| Formula | Symmetry | System | Theory | Result | experiment |
|---|---|---|---|---|---|
| TaPt3 | Pm-3m | on the lattice of TaRu3 | BLYP | density of electronic states g(E) within roughly 0.2 eV on either side of the Fermi level 1.312 states/eV per atom; average band velocity magnitude at E_F 2.547 10⁵ m/s | - |
| B-tantala | - | 3 GPa | SOGGA | relative permittivity ε_r (electronic contribution, averaged over directions) 5.759; mean long-wavelength refractive index 2.400 | Ta2O5 (phase not stated) at ambient pressure: electronic permittivity = 4.84 (refractive index squared), refractive index = 2.24 (single crystal, at 514.5 nm) |